TlK2Cl3 (Immm, no. 71), (001) face, 20.0 Å thick film; PET-OMAD-S (machine-learned potential); surface energy: 0.25 J/m2
Zn2CuAu (Pmmn, no. 59), (100) face, 11.0 Å thick film; LDA (remark: doubtful: it includes the strain energy of another functional's geometry); surface energy: 1.27 J/m2
Al5ScN6 (P31m, no. 157), (10-10) face, 4.8 Å thick film; LDA (remark: doubtful: it includes the strain energy of another functional's geometry); surface energy: 2.70 J/m2
AlMnSi (I4mm, no. 107), (110) face, 6.4 Å thick film; rVV10; surface energy: 1.91 J/m2
In5P2As3 (C2, no. 5), (100) face, 9.5 Å thick film; PET-MAD-S 1.6 (machine-learned potential); surface energy: 0.92 J/m2
AlB2 (P6/mmm), (11-20) surface, 9.0 Å film; PBEsol; surface energy: 2.35 J/m2
InAgNi2 (P-3m1, no. 164), (10-10) face, 14.6 Å thick film; LDA (remark: doubtful: it includes the strain energy of another functional's geometry); surface energy: 1.52 J/m2
BiIn3Te4 (I4/mmm, no. 139), (100) face, 12.5 Å thick film; r²SCAN; surface energy: 0.24 J/m2